Computed values

- LiCuTa₂S₄ in R3̄m, (0001) surface: r2SCAN ionization potential (IP) 1.96 eV
- HfSeS (001) in P2$_{1}$/m: r2SCAN+rVV10 ionization potential (IP) 6.16 eV
- HgCdO2 in R-3m, (01-12) surface: r2SCAN+rVV10 ionization potential (IP) 5.33 eV
- Lu2NI2F in P-4m2, (001) surface: r2SCAN+rVV10 ionization potential (IP) 5.69 eV
- YOBr (yttrium oxide bromide) in P4/nmm, (001) slab: r2SCAN+D4 ionization potential (IP) 7.55 eV
- hexagonal yttrium sesquioxide (0001) in P$\bar{3}$m1: r2SCAN ionization potential (IP) 6.58 eV
- α-lithium metagallate (10$\bar{1}$4): r2SCAN+rVV10 ionization potential (IP) 6.07 eV
- InOBr (indium oxide bromide) in Pmmn, (001) slab: r2SCAN+rVV10 ionization potential (IP) 7.54 eV
- 2H-WSe2 in P63/mmc, (0001) surface: r2SCAN+rVV10 ionization potential (IP) 5.23 eV [experimental value: ionisation energy = 5.3 eV ((0001) face, photoemission)]
- TaReO$_{6}$ (tantalum rhenium oxide) in P2$_{1}$, (001) slab: r2SCAN+rVV10 ionization potential (IP) 7.93 eV
- LiMgPO$_{4}$ (lithium magnesium orthophosphate) in Cmcm, (010) slab: r2SCAN ionization potential (IP) 7.74 eV
- K$_{2}$TiCl$_{6}$ (potassium hexachlorotitanate(IV)) in P$\bar{3}$1m, (0001) slab: r2SCAN+rVV10 ionization potential (IP) 7.97 eV